According to PBE0-D3(BJ)//ωB97X-D3(BJ), gaseous W(CO)5(PH3) (name: pentacarbonyl(phosphine)tungsten) (remark: not checked against measurements) has an adiabatic electron affinity EA_ad (anion fragments into a weakly bound complex) of 0.69 eV and a VDE of the anion (dissociated into weakly bound fragments) of 2.30 eV.
At the ωB97M-V//ωB97X-D3(BJ) level, gaseous La(NH2)(NEtMe) (name: amido(ethylmethylamido)lanthanum) (remark: not checked against measurements) shows an adiabatic electron affinity EA_ad of 0.61 eV.
According to B2GP-PLYP-D3(BJ)//ωB97X-D3(BJ), gaseous AuBr2 (name: gold dibromide) (remark: this method's mean absolute error is over its lab check's limit) has an adiabatic electron affinity EA_ad of 4.27 eV.
According to ωB97M-V//ωB97X-D3(BJ), gaseous PdCl(cod) (name: chloro(1,5-cyclooctadiene)palladium) (remark: not checked against measurements) has an AEA (anion rearranges) of 1.88 eV.
At the ωB97M-V//ωB97X-D3(BJ) level, gaseous PH(NiPr2) (name: (diisopropylamido)hydridophosphorus) (remark: not checked against measurements) shows an adiabatic electron affinity EA_ad of 0.70 eV.
According to CCSD(T)//ωB97X-D3(BJ), gaseous Zr(OMe)4 (name: tetramethoxozirconium) (remark: not checked against measurements; the ion is at best metastable) has an adiabatic electron affinity EA_ad of -0.55 eV and an anion VDE of 1.01 eV.
According to ωB97M-V//ωB97X-D3(BJ), gaseous YH(NMe2) (name: (dimethylamido)hydridoyttrium) (remark: not checked against measurements) has an adiabatic electron affinity EA_ad of 0.76 eV.
According to ωB97M-V//ωB97X-D3(BJ), gaseous Hf(NHMe)(NMe2)2 (name: bis(dimethylamido)(methylamido)hafnium) (remark: not checked against measurements) has an adiabatic electron affinity EA_ad of 0.16 eV.